First-principles data

| formula | space group | system | theory | remark | result |
|---|---|---|---|---|---|
| Zr6NO | R-3 | neutral Zr vacancy, 32-atom cell | r2SCAN meta-GGA | - | average DOS within approximately ±0.4 eV of the Fermi level 0.718 states/eV per atom |
| K2CdSiTe4 | I-42m | (100) surface, 4.2 Å film | HSE06 hybrid DFT | - | ionization potential (IP) 5.61 eV |
| ZrTiPt2Si2 | Pmc21 | (010) surface, 7.4 Å film | r2SCAN+SOC | doubtful: it includes the strain energy of another functional's geometry | specific surface energy 2.32 J m⁻² |
| triclinic PbSnCu8Pt6 | P-1 | - | r2SCAN meta-GGA | - | theoretical electronic band gap 0.00 eV |
| tetragonal InHgCl | I4/mmm | lead substituting for indium (PbIn), 1 in 10 | r2SCAN+rVV10 | - | substitutional energy 0.44 eV |
| tetragonal YSi3 | I4/mmm | tin substituting for silicon (SnSi) (site 2 of 2), 1 in 24 | DFT-LDA | - | average DOS within approximately ±0.4 eV of the Fermi level 0.382 states/eV per atom |
| tetragonal PtRh9Ru2 | P4/mmm | neutral rhodium monovacancy (VRh) (site 4 of 4), 48-atom cell, from the pure elements | PET-OMat-S (machine-learned potential) | - | E_form 1.86 eV |
| monoclinic Ge6SSeTe4 | Pm | neutral native selenium interstitial (Se_i), 24-atom cell | r2SCAN meta-GGA | - | theoretical E_gap (HOMO-LUMO) 0.035 eV |
| hexagonal TiZnO3 | - | nickel substituting for zinc (NiZn), 25% Ni | PBEsol+U | - | total spin magnetic moment of the cell 2 μB; maximum atom-resolved spin moment 1.707 μB |
| orthorhombic Mo6Ta5Zr(001) | Immm | 6.8 Å film | r2SCAN meta-GGA | - | average DOS within approximately ±0.2 eV of the Fermi level 1.010 states/eV per atom |
| monoclinic Pt2Se3Te | C2/m | antimony substituting for platinum (SbPt) (next to 5 Se and 1 Te), 1 in 12 | optB88-vdW | doubtful: it includes the strain energy of another functional's geometry | substitutional energy 0.83 eV |
| tetragonal GaCdZn | P4/nmm | - | r2SCAN meta-GGA | - | a 3.962 Å; lattice constant c 7.131 Å; mass density 7.343 g cm⁻³; mean nearest-neighbour (NN) spacing 2.655 Å; average bond length from Cd to its 5 closest atoms 2.910 Å |
| trigonal Ni3CoFe2 | P-3m1 | - | MACE-MPA-0 (machine-learned potential) | - | formation energy per atom 0.02 eV per atom |
| tetragonal Ag5LaF8 | I-4m2 | - | HSE06 hybrid DFT | doubtful: it includes the strain energy of another functional's geometry | formation energy per atom -2.00 eV per atom |
| Fe4PdPtB4 | P4/m | - | DFT-LDA | doubtful: it includes the strain energy of another functional's geometry | energy of mixing ΔE_mix (reference states: Fe2PdB2 and Fe2PtB2, both in space group P4/mbm) 1.595 meV per atom |
| Sn3Si13 | Cm | neutral Si vacancy (site 12 of 13), 48-atom cell | HSE06 hybrid DFT | - | theoretical E_gap (HOMO-LUMO) 0.000 eV |
| rhombohedral graphite (C) | - | substitutional lithium (LiC), 1 in 50 | rMS-RPBEl | - | total spin magnetic moment of the cell 3 μB; maximum atom-resolved spin moment 0.447 μB |
| trigonal MnSeTe | P3m1 | - | SCAN+rVV10 | - | theoretical electronic band gap 0.00 eV |
| monoclinic Pb3SeTe2(010) | C2/c | 13.4 Å film | HSE06 hybrid DFT | - | ionization potential (IP) 5.01 eV |
| tetragonal WO3 | P4/ncc | Pd substituting for W, 1 in 8 | DFT (PBEsol) | doubtful: the cell isn't fully relaxed | total spin magnetic moment of the cell 2 μB; maximum atom-resolved spin moment 0.636 μB |
| HfNiGe | P63mc | (10-10) surface, 3.5 Å film | r2SCAN meta-GGA | - | mean nearest-neighbour (NN) spacing 2.449 Å; slab thickness between the outermost nuclei 2.295 Å; shortest interatomic distance 2.357 Å |
| Ag4Al3 | I4/mmm | (101) surface, 8.5 Å film | PET-OMat-S (machine-learned potential) | - | specific surface energy 0.90 J m⁻² |
| orthorhombic La5Si2Sb | Fmmm | neutral antimony monovacancy (VSb), 32-atom cell, from the pure elements | r2SCAN+SOC | doubtful: it includes the strain energy of another functional's geometry | E_form 4.22 eV |
| monoclinic Ga3InSe4 | Cm | - | r2SCAN+D3(BJ) | - | formation energy per atom -0.66 eV per atom |
| cubic TiZrBa2O6 | Fm-3m | antimony substituting for titanium (SbTi), 1 in 4 | r2SCAN meta-GGA | - | theoretical E_gap (HOMO-LUMO) 0.000 eV |
| CuAl | - | (010) thin film, about 8 Å thick (on the ordered crystal's own axes), with Sn for the outermost Al | DFT (PBEsol) | - | work function Φ 4.12 eV |
| AgCu3In | P-1 | neutral In vacancy, 30-atom cell | r2SCAN meta-GGA | - | mean outward NN displacement Δr around the defect -0.062 Å; greatest distance moved by any host atom 0.300 Å |
| monoclinic Au3F8 | P21/c | oxygen substituting for fluorine (OF) (site 1 of 4), 6.25% O | HSE06+D3(BJ) | - | average DOS within approximately ±0.4 eV of the Fermi level 0.128 states/eV per atom |
| monoclinic AlInScN3 | P2/m | tin substituting for aluminum (SnAl), 1 in 4 | PET-OMat-S+D3(BJ) (machine-learned potential) | - | substitutional energy 3.10 eV |
| TlCrOsO6 | P312 | (11-20) surface, 10.2 Å film | HSE06 hybrid DFT | - | theoretical electronic band gap 0.51 eV |
| tetragonal Cr4ZnCuS8 | I-4m2 | neutral copper-on-chromium antisite defect (CuCr), 28-atom cell, from the pure elements | OFR2 | doubtful: it includes the strain energy of another functional's geometry | E_form 2.42 eV |
| tetragonal Zn4Au3PdBa2 | P-4m2 | neutral gold monovacancy (VAu) (5-fold site), 30-atom cell | r2SCAN+SOC | - | average DOS within approximately ±0.4 eV of the Fermi level 0.424 states/eV per atom |